DFT results

With RPBE, we obtain for F at a vacancy of Ni near Ni on Al's site in trigonal Ni₂Al₃ [P-3m1, #164] (replacing one 1a Al atom) (remark: not checked against measurements) a formation energy relative to that of off-center F on Al's site, at the 1a Al site of -0.74 eV.
With ωB97X-D3(BJ), we obtain for gaseous PCl2(hmds)⁺ (doublet, cation of: (bis(trimethylsilyl)amino)dichlorophosphine) an E_ZPE of 6.424 eV.